Within PET-OMat-S (machine-learned potential), Cr8N (P4_2/mnm) is found to have a B_0 of 207 GPa. Within r²SCAN, K4Cd4As2BiSb (I4mm) is found to have a crystal density of 4.967 g/cm3, a ⟨d_NN⟩ of 3.091 Å, an a-axis lattice constant of 6.667 Å, a length of lattice vector c of 16.34 Å and an average of the 4 shortest interatomic distances from the Cd site of 2.912 Å. ordered Mg0.25Zn0.5Hg0.25Se (Aem2) was studied in HSE, where its enthalpy of formation equals -0.86 eV/atom. Within SevenNet-0 (machine-learned potential), CrRu2Rh6 (C2/m) (remark: without LO-TO splitting) is found to have a top zone-centre optical mode of 232 cm⁻¹. Ru3Co2Al5 (R-3m) (under 12 GPa pressure) was studied in DFT-LDA, where its electronic density of states near the Fermi level (within about 0.2 eV) equals 0.608 states/eV per atom. Within r²SCAN, Sr4Ti3O10 (I4/mmm) (under 9 GPa pressure) is found to have a ΔV/V of -4.817 %. WPt4Ag3 (I4/mmm) was studied in r²SCAN+rVV10, where its enthalpy of formation equals -0.02 eV/atom. Within r²SCAN, Cd6Mg2Se5Te3 (P3m1) is found to have a mean atomic volume of 30.6 Å^3/atom. Within r²SCAN, Sc4PdNi3 (R-3m) ((0001) biaxial strain, ε = -1%) is found to have an a-axis lattice constant of 4.468 Å, a length of lattice vector c of 22.33 Å, a crystal density of 5.968 g/cm3, a ⟨d_NN⟩ of 2.726 Å, a shortest Ni–neighbor distance in the first coordination shell of 2.719 Å and a longest Ni–neighbour distance in the first coordination sphere of 3.185 Å. Within SevenNet-l3i5 (machine-learned potential), ScAg5As (P4/mmm) ((001) biaxial strain, ε = +1%) is found to have a ΔE vs. the undeformed cell of 0.764 meV atom⁻¹ and a mean biaxial stress (tension positive) of 0.605 GPa. LiAg2PCl6 (R3) ((0001) biaxial strain, ε = -1%) was studied in rev-vdW-DF2, where its mean atomic volume equals 31.9 Å^3/atom. CsYMnCl6 (P-31c) was studied in BLYP, where its largest local magnetic moment (spin contribution) equals 4.489 μB.